DFT results

MgZn2O3 [P3m1, no. 156], neutral Va_O (site 3 of 6), 36-atom cell, from the pure elements
functional: DFT (PBEsol)
energy of formation: 4.36 eV

hafnium oxide [P4_2/nmc, no. 137], (100) facet, 7.1 Å film
functional: DFT (LDA)
remark: doubtful: it includes the strain energy of another functional's geometry
surface energy σ: 1.40 J m⁻²

alpha-ThSi2-type lanthanum disilicide
functional: DFT (PBEsol)
volume per atom: 21.0 Å³ per atom

TiMoSe4 [Pmma, no. 51], two-dimensional structure, 2 layers
functional: PBE+D3(BJ)
work function: 5.55 eV

Nb4Se7Te [P3m1], Ta substituting for Nb (site 4 of 4), 1 in 12
functional: PBE+D3(BJ)
cell length a: 3.447 angstrom
cell parameter along the c axis: 24.84 angstrom
average distance from the dopant site to its 6 nearest neighbors: 2.595 angstrom
volume change per atom: 0.110 %

In4GaP2As3 [Cm, no. 8], neutral Va_In (site 2 of 4), 30-atom cell
functional: DFT (PBE)
remark: doubtful: the moment doesn't fit the electron count, so bands are partly filled on this k-mesh
M_tot per cell: 0.744 Bohr magnetons
highest spin moment of any atom: 0.233 Bohr magnetons

Ta2WSi6 [C222], (001) surface, 13.0 Å film
functional: SevenNet-0 (machine-learned potential)
surface energy σ: 1.57 J m⁻²

W2MoSi4Ge2 [C2, no. 5], (001) facet, 20.1 Å film
functional: DFT (PBEsol)
remark: doubtful: it includes the strain energy of another functional's geometry
surface energy σ: 1.73 J m⁻²

Sr2PH [P3m1, no. 156]
functional: DFT (PBEsol)
formation enthalpy: -0.79 eV atom⁻¹

indium(I) bromide [Cmcm, no. 63]
functional: PET-MAD-S 1.6 (machine-learned potential)
formation enthalpy: -0.86 eV atom⁻¹
measured: formation enthalpy -173.6 kJ/mol, or -0.8996 eV/atom (298 K)

HfTiZr2O8 [C222, no. 21]
functional: DFT (PBEsol)
bulk elastic modulus: 187 GPa

Pb2ZrTiO6 [P4mm]
functional: DFT (PBEsol)
formation enthalpy: -2.45 eV atom⁻¹

rutile germanium dioxide [P4_2/mnm, no. 136], (100) facet, 8.9 Å film
functional: DFT (r2SCAN)
valence band maximum below the vacuum level: 8.84 eV

TaWSe2Te2 [P3m1, no. 156], neutral Ta_i, 24-atom cell
functional: revPBE
remark: doubtful: the cells may differ in a second way, such as a distortion that only some of them made, so their differences needn't come from the stated change
D(E) averaged from about 0.4 eV below to about 0.4 eV above EF: 0.445 states/eV per atom

WAl4 [I4/m, no. 87], (110) facet, 13.9 Å film
functional: WC
D(E) averaged from about 0.2 eV below to about 0.2 eV above EF: 0.584 states/eV per atom

ordered ZnS0.5Se0.5 [P-4m2, no. 115], neutral Zn_i, 32-atom cell, from the pure elements
functional: PET-OMat-S (machine-learned potential)
energy of formation: 2.98 eV

WMoPt3Al7 [P312, no. 149]
functional: DFT (r2SCAN)
D(E) averaged from about 0.4 eV below to about 0.4 eV above EF: 0.395 states/eV per atom

Li2Pd4ZnSn [R-3m, no. 166], Ag_Zn, 1 in 4
functional: DFT (PBEsol)
substitution energy: 1.13 eV

ordered W0.5Mo0.5Si2 [P4/mmm, no. 123], (110) facet, 4.5 Å film
functional: DFT (LDA)
average nearest-neighbour interatomic distance: 2.503 angstrom
geometric slab thickness excluding atomic radii: 2.592 angstrom
separation of the closest pair of atoms: 2.486 angstrom

silver chloride, thin (001)-oriented layer, about 11 Å thick, with Li for the outermost Ag
functional: DFT (r2SCAN)
CBM depth below vacuum: 3.09 eV

La2AuCuAl6 [P4mm]
functional: vdW-DF-cx
D(E) averaged from about 0.4 eV below to about 0.4 eV above EF: 0.292 states/eV per atom

CeCu2SiGe [I4mm, no. 107], (100) facet, 4.1 Å film
functional: DFT (PBEsol)
remark: doubtful
work function: 3.90 eV

ordered CsBr0.5Cl0.5 [R-3m, no. 166], (11-20) facet, 5.0 Å film
functional: LAK
valence band maximum below the vacuum level: 5.87 eV

tantalum carbide [Amm2, no. 38]
functional: DFT (PBEsol)
calculated E_gap: 0.00 eV